Simulation summary

r2SCAN gives InPdRhLa (space group #164) an electrons per atom (filled shells, La 5d) of 2.0, a band centre from the Fermi level (filled shells, La 5d) of -2.36 eV, an electrons per atom (filled shells, La 4f) of 0.2, a band centre from the Fermi level (filled shells, La 4f) of -1.90 eV, an electrons per atom (filled shells, Rh 4d) of 8.4 and a band centre from the Fermi level (filled shells, Rh 4d) of -2.00 eV.
r2SCAN+rVV10 predicts that BeCsBr3 (space group #12) has an electrons per atom (filled shells, Cs 5p) of 6.0, a band centre from the valence band top (filled shells, Cs 5p) of -6.38 eV, an electrons per atom (filled shells, Br 4p) of 5.4 and a band centre from the valence band top (filled shells, Br 4p) of -1.22 eV.
r2SCAN predicts that IrUSi (space group #62) has an electrons per atom (filled shells, Si 3p) of 2.6 and a band centre from the Fermi level (filled shells, Si 3p) of -3.60 eV.
r2SCAN+rVV10 predicts that C6H15N3O10P2 (space group P21) has an electrons per atom (filled shells, O 2p) of 5.0, a band centre from the valence band top (filled shells, O 2p) of -3.36 eV, an electrons per atom (filled shells, N 2p) of 3.7 and a band centre from the valence band top (filled shells, N 2p) of -6.30 eV.
r2SCAN+rVV10 predicts that FrCmTe2 (space group #166) has an electrons per atom (filled shells, Cm 6d) of 1.9, an electrons per atom (filled shells, Cm 5f) of 7.1, a band centre from the valence band top (filled shells, Cm 5f) of -3.10 eV, an electrons per atom (filled shells, Te 5s) of 1.7, a band centre from the valence band top (filled shells, Te 5s) of -10.06 eV and an electrons per atom (filled shells, Te 5p) of 4.7.
r2SCAN+rVV10 predicts that Cs3RbK4Br8 (space group R-3m) has an electrons per atom (filled shells, Cs 5p) of 6.0, a band centre from the valence band top (filled shells, Cs 5p) of -6.30 eV, an electrons per atom (filled shells, Rb 4p) of 6.0, a band centre from the valence band top (filled shells, Rb 4p) of -8.99 eV, an electrons per atom (filled shells, K 3p) of 6.0 and a band centre from the valence band top (filled shells, K 3p) of -11.44 eV.
r2SCAN+U gives TlBi2NiO6 (space group R3) an electrons per atom (filled shells, Tl 6s) of 0.8, a band centre from the valence band top (filled shells, Tl 6s) of -6.24 eV, an electrons per atom (filled shells, Tl 6p) of 0.7, a band centre from the valence band top (filled shells, Tl 6p) of -3.96 eV, an electrons per atom (filled shells, Bi 6s) of 1.6 and a band centre from the valence band top (filled shells, Bi 6s) of -8.62 eV.
r2SCAN predicts that Sr2InSn6 (space group Immm) has an electrons per atom (filled shells, Sn 5p) of 2.8 and a band centre from the Fermi level (filled shells, Sn 5p) of -2.58 eV.
r2SCAN+U gives Pu3NpRb4O12 (space group #139) an electrons per atom (filled shells, Pu 6d) of 1.5, a band centre from the valence band top (filled shells, Pu 6d) of -3.03 eV, an electrons per atom (filled shells, Pu 5f) of 4.7, a band centre from the valence band top (filled shells, Pu 5f) of -1.55 eV, an electrons per atom (filled shells, O 2p) of 4.7 and a band centre from the valence band top (filled shells, O 2p) of -2.13 eV.
r2SCAN+rVV10 predicts that Y3Ag4InS8 (space group R-3m) has an electrons per atom (filled shells, Ag 4d) of 9.9, a band centre from the valence band top (filled shells, Ag 4d) of -2.91 eV, an electrons per atom (filled shells, Y 4d) of 1.8, an electrons per atom (filled shells, In 5s) of 1.0, a band centre from the valence band top (filled shells, In 5s) of -6.15 eV and an electrons per atom (filled shells, In 5p) of 1.5.
r2SCAN+rVV10 gives Bi5Sr8As (space group #82) an electrons per atom (filled shells, Bi 6s) of 1.8, a band centre from the Fermi level (filled shells, Bi 6s) of -9.73 eV, an electrons per atom (filled shells, Bi 6p) of 4.7, a band centre from the Fermi level (filled shells, Bi 6p) of -1.08 eV, an electrons per atom (filled shells, As 4s) of 1.8 and a band centre from the Fermi level (filled shells, As 4s) of -9.19 eV.
r2SCAN gives TiAmSbO6 (space group #149) an electrons per atom (filled shells, Sb 5s) of 0.7, a band centre from the valence band top (filled shells, Sb 5s) of -9.25 eV, an electrons per atom (filled shells, Sb 5p) of 1.0, a band centre from the valence band top (filled shells, Sb 5p) of -6.26 eV, an electrons per atom (filled shells, O 2p) of 4.9 and a band centre from the valence band top (filled shells, O 2p) of -3.98 eV.
r2SCAN gives ZnRh4Hf2Mg (space group #166) an electrons per atom (filled shells, Hf 5d) of 3.0, a band centre from the Fermi level (filled shells, Hf 5d) of -3.33 eV, an electrons per atom (filled shells, Rh 4d) of 8.5, a band centre from the Fermi level (filled shells, Rh 4d) of -3.11 eV, an electrons per atom (filled shells, Zn 3d) of 10 and a band centre from the Fermi level (filled shells, Zn 3d) of -7.37 eV.
r2SCAN gives Eu(BF4)Cl (space group Pmn21) an electrons per atom (filled shells, Eu 5d) of 0.7, a band centre from the valence band top (filled shells, Eu 5d) of -6.74 eV, an electrons per atom (filled shells, Eu 4f) of 7.0, a band centre from the valence band top (filled shells, Eu 4f) of -0.06 eV, an electrons per atom (filled shells, B 2p) of 0.8 and a band centre from the valence band top (filled shells, B 2p) of -10.95 eV.
r2SCAN predicts that Sr2Rh2ZnIn (space group Ibam) has an electrons per atom (filled shells, Rh 4d) of 8.9, a band centre from the Fermi level (filled shells, Rh 4d) of -1.79 eV, an electrons per atom (filled shells, Zn 3d) of 10, a band centre from the Fermi level (filled shells, Zn 3d) of -7.04 eV, an electrons per atom (filled shells, In 5s) of 1.3 and a band centre from the Fermi level (filled shells, In 5s) of -5.87 eV.
r2SCAN+rVV10 predicts that CsPdH (space group Cmcm) has an electrons per atom (filled shells, Cs 5p) of 5.9, a band centre from the valence band top (filled shells, Cs 5p) of -8.96 eV, an electrons per atom (filled shells, Pd 4d) of 9.6, a band centre from the valence band top (filled shells, Pd 4d) of -1.21 eV, an electrons per atom (filled shells, H 1s) of 1.3 and a band centre from the valence band top (filled shells, H 1s) of -4.19 eV.
r2SCAN gives La2MgRh4Si3 (space group P-4m2) an electrons per atom (filled shells, La 5d) of 2.2, a band centre from the Fermi level (filled shells, La 5d) of -2.78 eV, an electrons per atom (filled shells, La 4f) of 0.2, a band centre from the Fermi level (filled shells, La 4f) of -2.08 eV, an electrons per atom (filled shells, Rh 4d) of 8.4 and a band centre from the Fermi level (filled shells, Rh 4d) of -2.94 eV.
r2SCAN+rVV10 predicts that Ag3KTe2 (space group #12) has an electrons per atom (filled shells, Te 5p) of 4.9 and a band centre from the valence band top (filled shells, Te 5p) of -2.61 eV.
r2SCAN+rVV10 gives GaCoBa (space group #129) an electrons per atom (filled shells, Ba 5p) of 6.0, a band centre from the valence band top (filled shells, Ba 5p) of -13.96 eV, an electrons per atom (filled shells, Co 3d) of 7.9, a band centre from the valence band top (filled shells, Co 3d) of -1.99 eV, an electrons per atom (filled shells, Ga 4s) of 1.5 and a band centre from the valence band top (filled shells, Ga 4s) of -6.32 eV.
r2SCAN+U gives Na4NpO11C3 (space group #9) an electrons per atom (filled shells, O 2p) of 4.7 and a band centre from the valence band top (filled shells, O 2p) of -2.69 eV.
r2SCAN gives In5RhSc6 (space group #65) an electrons per atom (filled shells, Sc 3d) of 1.9, a band centre from the Fermi level (filled shells, Sc 3d) of -1.97 eV, an electrons per atom (filled shells, Rh 4d) of 8.4, a band centre from the Fermi level (filled shells, Rh 4d) of -2.73 eV, an electrons per atom (filled shells, In 5s) of 1.2 and a band centre from the Fermi level (filled shells, In 5s) of -6.30 eV.
r2SCAN predicts that ZrTi2Mn (space group Immm) has an electrons per atom (filled shells, Zr 4d) of 3.2, a band centre from the Fermi level (filled shells, Zr 4d) of -1.82 eV, an electrons per atom (filled shells, Ti 3d) of 2.9, a band centre from the Fermi level (filled shells, Ti 3d) of -1.44 eV, an electrons per atom (filled shells, Mn 3d) of 6.0 and a band centre from the Fermi level (filled shells, Mn 3d) of -1.39 eV.
r2SCAN predicts that Mo4W2VNb2 (space group #12) has an electrons per atom (filled shells, Nb 4d) of 4.3, a band centre from the Fermi level (filled shells, Nb 4d) of -2.12 eV, an electrons per atom (filled shells, V 3d) of 3.8, a band centre from the Fermi level (filled shells, V 3d) of -1.45 eV, an electrons per atom (filled shells, W 5d) of 4.8 and a band centre from the Fermi level (filled shells, W 5d) of -2.63 eV.
r2SCAN+rVV10 gives AuTe2F (space group #8) an electrons per atom (filled shells, Au 5d) of 9.5, a band centre from the Fermi level (filled shells, Au 5d) of -5.00 eV, an electrons per atom (filled shells, Te 5s) of 1.9, a band centre from the Fermi level (filled shells, Te 5s) of -11.63 eV, an electrons per atom (filled shells, Te 5p) of 3.8 and a band centre from the Fermi level (filled shells, Te 5p) of -3.47 eV.
r2SCAN+rVV10 gives C5H12ClNO (space group #14) an electrons per atom (filled shells, N 2p) of 3.9, a band centre from the valence band top (filled shells, N 2p) of -4.07 eV, an electrons per atom (filled shells, Cl 3p) of 5.2 and a band centre from the valence band top (filled shells, Cl 3p) of -2.29 eV.
r2SCAN predicts that Ni3Sb2Se2 (space group #12) has an electrons per atom (filled shells, Ni 3d) of 8.8, a band centre from the Fermi level (filled shells, Ni 3d) of -2.23 eV, an electrons per atom (filled shells, Sb 5s) of 1.8, a band centre from the Fermi level (filled shells, Sb 5s) of -9.60 eV, an electrons per atom (filled shells, Sb 5p) of 3.2 and a band centre from the Fermi level (filled shells, Sb 5p) of -3.82 eV.
r2SCAN gives Tl3ScP2O8 (space group #164) an electrons per atom (filled shells, P 3p) of 1.0, a band centre from the valence band top (filled shells, P 3p) of -4.97 eV, an electrons per atom (filled shells, O 2p) of 5.0 and a band centre from the valence band top (filled shells, O 2p) of -2.45 eV.
r2SCAN+rVV10 predicts that CrBiS2 (space group #11) has an electrons per atom (filled shells, Bi 6s) of 1.9, a band centre from the Fermi level (filled shells, Bi 6s) of -10.96 eV, an electrons per atom (filled shells, Bi 6p) of 2.7, a band centre from the Fermi level (filled shells, Bi 6p) of -3.27 eV, an electrons per atom (filled shells, Cr 3d) of 4.7 and a band centre from the Fermi level (filled shells, Cr 3d) of -2.84 eV.
r2SCAN predicts that CoMg3La4 (space group #123) has an electrons per atom (filled shells, La 5d) of 2.7, a band centre from the Fermi level (filled shells, La 5d) of -1.29 eV, an electrons per atom (filled shells, La 4f) of 0.1, a band centre from the Fermi level (filled shells, La 4f) of -0.83 eV, an electrons per atom (filled shells, Co 3d) of 7.7 and a band centre from the Fermi level (filled shells, Co 3d) of -1.96 eV.
r2SCAN predicts that Ag2PdSr3 (space group #62) has an electrons per atom (filled shells, Pd 4d) of 9.7, a band centre from the Fermi level (filled shells, Pd 4d) of -2.63 eV, an electrons per atom (filled shells, Ag 4d) of 9.9 and a band centre from the Fermi level (filled shells, Ag 4d) of -4.93 eV.
r2SCAN+rVV10 predicts that Fe2Se (space group #63) has an electrons per atom (filled shells, Fe 3d) of 6.6, a band centre from the Fermi level (filled shells, Fe 3d) of -2.90 eV, an electrons per atom (filled shells, Se 4p) of 4.5 and a band centre from the Fermi level (filled shells, Se 4p) of -3.59 eV.
r2SCAN predicts that CoZr5Sb3 (space group #193) has an electrons per atom (filled shells, Sb 5p) of 3.6 and a band centre from the Fermi level (filled shells, Sb 5p) of -3.75 eV.